Task: estimate the GGA-PBE result for monoclinic YAlTaNbO8 [P2].
Answer: minimum first-shell distance around Y 2.176 Å and longest Y–neighbour distance in the first coordination sphere 2.317 Å

Q: What does GGA-PBE give for monoclinic YSc2N3 [C2/m]?
A: The minimum first-shell distance around Y is 2.378 Å and the longest Y–neighbour distance in the first coordination sphere is 2.381 Å.

Task: estimate the GGA-PBE result for monoclinic YSc2AlN4 [C2/m].
Answer: minimum first-shell distance around Y 2.333 Å and longest Y–neighbour distance in the first coordination sphere 2.349 Å

Task: estimate the GGA-PBEsol result for trigonal LaYO3 [P3m1] (-2.4% isotropic strain within the (0001) plane) (remark: doubtful).
Answer: minimum first-shell distance around Y 2.183 Å and longest Y–neighbour distance in the first coordination sphere 2.236 Å

Q: What does r2SCAN meta-GGA give for monoclinic YLuSi2O7 [C2/m]?
A: The minimum first-shell distance around Y is 2.241 Å and the longest Y–neighbour distance in the first coordination sphere is 2.334 Å.

Task: estimate the GGA-PBE result for monoclinic Y2GeSiO7 [Pm].
Answer: minimum first-shell distance around Y 2.204 Å and longest Y–neighbour distance in the first coordination sphere 2.543 Å

Q: What does GGA-PBEsol give for YTaO4 [P21]?
A: The minimum first-shell distance around Y is 2.157 Å and the longest Y–neighbour distance in the first coordination sphere is 2.468 Å.

Q: What does GGA-PBEsol give for YInSc5N7 [Cm]?
A: The minimum first-shell distance around Y is 2.335 Å and the longest Y–neighbour distance in the first coordination sphere is 2.359 Å.

Task: estimate the GGA-PBEsol result for monoclinic La3YO6 [Cm].
Answer: minimum first-shell distance around Y 2.206 Å and longest Y–neighbour distance in the first coordination sphere 2.741 Å

Task: estimate the r2SCAN meta-GGA result for rhombohedral LaYAl2O6 [R32] (+3.6% [11-20] uniaxial strain, lateral dimensions fixed) (remark: doubtful: the cells may differ in a second way, such as a distortion that only some of them made, so their differences needn't come from the stated change).
Answer: minimum first-shell distance around Y 2.319 Å and longest Y–neighbour distance in the first coordination sphere 2.344 Å